When C26H24Br2CoN4O8 (P-1) is calculated with r2SCAN+rVV10, the DOS effective mass m_d* of the conduction band is 6.2 m_0, the N_c at 300 K is 3.9e+20 per cm³, the spacing of the two lowest conduction bands in the spin channel of the CBM is 0.00 eV, the energy offset to the CBM of the other spin channel is 0.01 eV, the hole DOS mass m_dh is 12 m_0 and the 300 K effective density of valence-band states N_V is 1e+21 per cm³.
We ran r2SCAN+rVV10 on Rb2Ag2SrBr6 (C2/m) and found that its DOS effective mass m_d* of the conduction band is 0.40 m_0, its N_c at 300 K is 6.4e+18 per cm³, its gap to the next-higher conduction band is 1.61 eV, its hole effective mass is 1.4 m_0, its hole DOS mass m_dh is 1.8 m_0 and its 300 K effective density of valence-band states N_V is 6e+19 per cm³.